DFT results

Zn₂PI (space group P3m1) by PBE+D3(BJ) => unit-cell edge length a 4.041 Å, c-axis lattice parameter 7.126 Å, mass density 4.756 g/cc, mean distance to the closest neighbouring atom 2.407 Å, mean I–neighbor distance (3 nearest neighbors) 2.776 Å